Simulation summary

Crystal	Space group	System	Functional	Remark	Result
Ba3Au4	R-3	neutral Au vacancy (site 3 of 3), 28-atom cell	r2SCAN+D3(BJ)-ATM+SOC	-	electronic density of states near the Fermi level (within about 0.4 eV) 0.569 states/eV per atom
TaNbVN3	No. 156	C_N center (next to 3 Nb and 3 Ta), 16.7% C	LDA (VWN)	-	electronic density of states near the Fermi level (within about 0.4 eV) 0.337 states/eV per atom
Heusler HfAu2In	-	Cd_In center, 1 in 8	HSE06 hybrid DFT	-	electronic density of states near the Fermi level (within about 0.4 eV) 0.225 states/eV per atom
NiAgIn4	P4/mmm	-	DFT (PBEsol)	-	electronic density of states near the Fermi level (within about 0.4 eV) 0.404 states/eV per atom
LaZnSi	No. 187	Ag_Zn center, 1 in 8	DFT (PBEsol)	-	electronic density of states near the Fermi level (within about 0.4 eV) 0.662 states/eV per atom
BaPtP2	No. 10	neutral Pt_P center, 32-atom cell	optPBE-vdW	-	electronic density of states near the Fermi level (within about 0.4 eV) 0.211 states/eV per atom
iridium oxide	No. 205	Ge_O center, 1 in 32	r2SCAN meta-GGA	-	electronic density of states near the Fermi level (within about 0.4 eV) 0.597 states/eV per atom
PtCu3	Pm-3m	Sn substituting for Pt, 1 in 8	AM05	-	electronic density of states near the Fermi level (within about 0.4 eV) 0.303 states/eV per atom
Y4SiPTeSe	No. 10	-	HSE06 hybrid DFT	-	electronic density of states near the Fermi level (within about 0.4 eV) 0.227 states/eV per atom; Hill-averaged shear modulus GH 49.34 GPa; aggregate Young's modulus Y (VRH) 121.2 GPa; energy relative to the composition-weighted average of Y4SiPSe2 and Y4SiPTe2 in their P2/m forms 15.28 meV atom⁻¹; Poisson's ratio from the Hill-averaged bulk and shear moduli 0.229; longitudinal sound speed in the polycrystalline material 5.236 km/s
alpha-MoB2	P6/mmm	-	SCAN	-	electronic density of states near the Fermi level (within about 0.4 eV) 0.468 states/eV per atom
HfTa5W6	C2/m	neutral N interstitial, 24-atom cell	optB88-vdW	-	electronic density of states near the Fermi level (within about 0.4 eV) 0.697 states/eV per atom
Ca8PdAu5	No. 82	neutral N_i center, 28-atom cell	r2SCAN meta-GGA	-	electronic density of states near the Fermi level (within about 0.4 eV) 0.498 states/eV per atom
Nb4W2C5	No. 5	P_C center (site 4 of 5), 1 in 15	r2SCAN+rVV10+SOC	-	electronic density of states near the Fermi level (within about 0.4 eV) 0.421 states/eV per atom
Mo5CuAl2	No. 115	neutral Mo_Cu center, 32-atom cell	HSE06 hybrid DFT	-	electronic density of states near the Fermi level (within about 0.4 eV) 0.439 states/eV per atom
Mg4PdBi	No. 15	neutral V_Bi center, 24-atom cell	r2SCAN meta-GGA	-	electronic density of states near the Fermi level (within about 0.4 eV) 0.340 states/eV per atom
TiVMo2O6	R3	Nb substituting for Ti, 1 in 4	r2SCAN+rVV10	doubtful: the cells may differ in a second way, such as a distortion that only some of them made, so their differences needn't come from the stated change	electronic density of states near the Fermi level (within about 0.4 eV) 0.188 states/eV per atom; spin polarization near the Fermi level -2.19 %